Calculated properties

OFR2 gives the Rh_Co defect in CoPdP (space group P4/nmm, tetragonal) (sublattice concentration 1/8) a density of states within about 0.4 eV of the Fermi level of 0.297 states/eV per atom.
MACE-MPA-0 (machine-learned potential) gives La2Ni4Sb2CN (space group C2/m, monoclinic) a formation energy of -0.51 eV/atom.
hybrid DFT (HSE06) predicts that the (100) CaMn2NP surface (space group Cmcm, orthorhombic) (5.3 Å thin film) (remark: doubtful: it includes the strain energy of another functional's geometry) has a surface energy of 1.07 J/m2.
HSE12s+SOC predicts that the (100) Tl4InBr5 surface (space group I4/m, tetragonal) (10.3 Å thin film) has a calculated band gap of 2.86 eV.
PET-OMat-S (machine-learned potential) gives the (11-20) Ru2Ni2Cu3 surface (space group R3m, rhombohedral) (6.4 Å thin film) a surface energy of 2.12 J/m2.
DFT (r2SCAN) predicts that Al2S3 (space group C2/m, monoclinic) has a formation energy of -1.24 eV/atom. In experiments on Al2S3 (P61), the formation enthalpy is -724 kJ/mol, or -1.501 eV/atom (single crystal, 298 K).
r²SCAN+SOC predicts that TaNbWMo (space group P4mm, tetragonal) (remark: doubtful: it includes the strain energy of another functional's geometry) has a formation energy of -0.12 eV/atom.
hybrid DFT (HSE06) predicts that the (110) BaSr3S4 surface (space group P4/mmm, tetragonal) (6.1 Å thin film) has a mean distance to the nearest neighbour of 2.963 Å, a distance between the film's outermost nuclei of 3.219 Å and a shortest distance between two atoms of 2.920 Å.
DFT (LDA) predicts that N substituting for S in chalcopyrite AgGaS2 (space group I-42d) (1 in 16) (remark: doubtful) has a net spin moment of the cell of 0.000 μB and a largest spin moment on one atom of 0.000 μB.
DFT (r2SCAN) gives Cd substituting for Au in AuAg2 (space group Immm) (1 in 9) a density of states within about 0.4 eV of the Fermi level of 0.288 states/eV per atom.
MACE-MPA-0 (machine-learned potential) gives Ti5O (space group C2/c, monoclinic) a volume of 14.8 Å³/atom.
DFT (r2SCAN) gives the (100) Ag8As surface (space group I4/mmm, tetragonal) (17.3 Å thin film) a calculated band gap of 0.00 eV.